We ran DFT-PBEsol on PbSn₃O₈ (space group Pm) and found that its cell volume per atom is 12.1 A^3/atom. We ran DFT-r2SCAN on Ni₂PtMn (space group P4/mmm) (remark: without LO-TO splitting) and found that its ω_max(Γ) is 262 cm⁻¹. When TiHfO (space group P3m1) is calculated with DFT-r2SCAN (remark: without LO-TO splitting), the ω_max(Γ) is 449 cm⁻¹. When Ga2Al3As3Sb2 (space group Imm2) (-1.5% biaxial strain in the (001) plane) is calculated with DFT-r2SCAN, the calculated E_gap is 1.13 eV.